Calculated properties

* TaFe in No. 221, moments aligned ↑↑↓↓: WC near-Fermi-level density of states (DOS, window half-width ≈ 0.4 eV) 1.040 states/eV per atom, highest spin moment of any atom 0.988 Bohr magnetons
* TaSn2PtTe8 in No. 156: DFT-LDA near-Fermi-level density of states (DOS, window half-width ≈ 0.4 eV) 0.517 states/eV per atom
* CrRhPtPd in No. 99: vdW-DF2 near-Fermi-level density of states (DOS, window half-width ≈ 0.4 eV) 1.003 states/eV per atom, highest spin moment of any atom 1.903 Bohr magnetons
* Zr6GeSb2 in No. 189, ordered P-62m structure with 42% unlike-atom pairs: DFT (PBEsol) near-Fermi-level density of states (DOS, window half-width ≈ 0.4 eV) 0.615 states/eV per atom
* LaAu3O4 in No. 223: HSE06 hybrid DFT near-Fermi-level density of states (DOS, window half-width ≈ 0.4 eV) 0.249 states/eV per atom
* Nb3AlN2 in No. 194, (0001) in-plane biaxial strain of -2%: r2SCAN+SOC near-Fermi-level density of states (DOS, window half-width ≈ 0.4 eV) 0.599 states/eV per atom, ΔE vs. the undeformed cell 4.342 meV per atom, average in-plane stress (σxx + σyy)/2 (tensile > 0) 2.168 GPa
* Ni3Au4 in No. 139, ↑↓↑↓ spin stacking of (110) planes: DFT (PBEsol) near-Fermi-level density of states (DOS, window half-width ≈ 0.4 eV) 1.327 states/eV per atom, highest spin moment of any atom 0.000 Bohr magnetons, E − E(FM start) 9.75 meV per Ni atom
* W3VMn8 in No. 156, (0001) in-plane biaxial strain of +2.4%: TASK near-Fermi-level density of states (DOS, window half-width ≈ 0.4 eV) 1.265 states/eV per atom